First-principles data

SnSc2Se2Te2 (Imm2) was studied in r²SCAN, where its formation enthalpy equals -1.16 eV per atom.
CdHgZn3Te5 (R3m) was studied in r²SCAN, where its formation enthalpy equals -0.47 eV per atom.
Within MS-B86bl, LiCu8 (I4/mmm) (remark: doubtful: it includes the strain energy of another functional's geometry) is found to have a formation enthalpy of -0.01 eV per atom.
Within RPA@r²SCAN, ScMoN2 (Pmm2) is found to have a formation enthalpy of -0.94 eV per atom.
Within PET-OMat-S (machine-learned potential), Mn4VFeTi2N2 (I4/mmm) is found to have a formation enthalpy of -0.41 eV per atom.
Within RPA@r²SCAN, YAl3O6 (R-3) is found to have a formation enthalpy of -3.33 eV per atom.
Within PET-MAD-S 1.6 (machine-learned potential), Sn6CuTe2 (P-62m) is found to have a formation enthalpy of 0.15 eV per atom.
Within HSE, In2AsSb (P4/nmm) (geometry optimized from Pmmn) (remark: doubtful: it includes the strain energy of another functional's geometry) is found to have a formation enthalpy of -0.03 eV per atom.
PuPt (R-3m) was studied in MACE-MPA-0 (machine-learned potential) (remark: not the ground state), where its formation enthalpy equals -0.41 eV per atom.
Within r²SCAN, Sn6In6P2N (C2/m) is found to have a formation enthalpy of 0.16 eV per atom.
La5RuSe4 (I4/m) was studied in GGA-PBEsol, where its formation enthalpy equals -1.60 eV per atom.
Nb2Pt2Se5Te3 (Pm) was studied in r²SCAN+rVV10 (remark: doubtful: it includes the strain energy of another functional's geometry), where its formation enthalpy equals -0.54 eV per atom.
TiPdSi (P-62m) was studied in HSE, where its formation enthalpy equals -0.92 eV per atom.
Experimentally, Mg3P2 (Ia-3) has a formation enthalpy of -464.6 kJ/mol (298 K, relative to white phosphorus). Mg3P2 (C2/m) was studied in SevenNet-l3i5 (machine-learned potential), where its formation enthalpy equals -0.64 eV per atom.
Within r²SCAN, MnFeCo3Ni2Pd (C2/m) is found to have a formation enthalpy of -0.07 eV per atom.
In5N4As (R3m) was studied in MACE-MPA-0 (machine-learned potential), where its formation enthalpy equals 0.10 eV per atom.
Within TM, ScPt2Ga7 (I4/mmm) (remark: doubtful: it includes the strain energy of another functional's geometry) is found to have a formation enthalpy of -0.57 eV per atom.
Within DFT-LDA, Hf2VPt (P4/mmm) is found to have a formation enthalpy of -0.51 eV per atom.
Within GGA-PBEsol, YBO2Se (Cmc21) is found to have a formation enthalpy of -2.53 eV per atom.
In4NP2As (Pmm2) was studied in r²SCAN, where its formation enthalpy equals -0.22 eV per atom.
Within HSE, Ba3InO (Pm-3m) is found to have a formation enthalpy of -1.29 eV per atom.
MgPbS2 (Pmc21) was studied in SevenNet-l3i5 (machine-learned potential), where its formation enthalpy equals -0.91 eV per atom.
Cr3Hf2Ta3C8 (P2/m) was studied in GGA-PBEsol, where its formation enthalpy equals -0.43 eV per atom.
Within HSE, MnPd8 (I4/mmm) (ferromagnetic order) (remark: doubtful) is found to have a formation enthalpy of -0.30 eV per atom.